First-principles data

At the PBEsol ΔSCF on r²SCAN+rVV10 geometries level, a surface Y atom (bonded to 5 O, and to O of the adsorbate; 1.5 Å below the adsorbate-free surface's top heavy atom) beside reacted EtOH (split into C2H5O (on Y) and H (on O)) on hydroxylated cubic bixbyite Y2O3(111) (3.1 bridging OH/nm²) (adsorbed at an areal density of 0.52/nm²) (remark: its lab check passed, but had no case like this; its calibration, in a metal, may not carry over; other products may be lower; less sure for a transition metal in a compound) shows an Y 3d5/2 BE (vs. E_vac of the adsorbate-free surface, one-point calibration to experiment) of 159.98 eV.

At the DFT-HSE06 level, a F-on-O substitution next to an Y-on-Hf substitution in baddeleyite-type hafnia (lowest-energy configuration for each charge state) (remark: the supercell may bias an open shell's anisotropy; not checked against measurements) shows a change in defect formation energy at -1.5% volumetric strain under hydrostatic deformation, charge state -1, Fermi level at the VBM of 181 meV, a change in defect formation energy at +1.5% volumetric strain under hydrostatic deformation, charge state -1, Fermi level at the VBM of -162 meV, a formation enthalpy change of the defect in charge state -1 with -2% equibiaxial strain in the (001) plane, Fermi energy at the valence-band edge of 322 meV, a formation enthalpy change of the defect in charge state -1 with +2% equibiaxial strain in the (001) plane, Fermi energy at the valence-band edge of -308 meV, a formation energy relative to the unstrained crystal at -1% strain under [100] uniaxial stress, charge -1, Fermi energy at the valence band edge of 106 meV and a formation energy relative to the unstrained crystal at +1% strain under [100] uniaxial stress, charge -1, Fermi energy at the valence band edge of -106 meV.

According to r²SCAN+rVV10, the reaction La(CF3COO)3* → La vacancy + La(CF3COO)3(g) at a top La atom (originally bonded to 8 Cl) on (10-10) surface of LaCl3 (A = 1.96 nm² per surface cell) (remark: not checked against measurements) has a ΔE_des of the etch product of 5.20 eV.

According to DFT-PBEsol, F diffusion along the coincidence interface of Ru(0001) with Ti-terminated TiN(111) (matched at 16:13 surface cells, rotated by 13.9°, TiN strained by 0.3% and 0.3%) (remark: the same calculation in r2SCAN missed its lab check; an idealized interface) has an E_a along [2-1-10], with any defect formation energy included of 1.92 eV, an E_a along [01-10], with any defect formation energy included of 1.92 eV, a minimum activation energy over directions, referenced to bulk diffusion of -0.01 eV and a segregation-corrected activation energy difference, Q_gb + E_seg − Q_bulk (easiest direction) of -3.62 eV.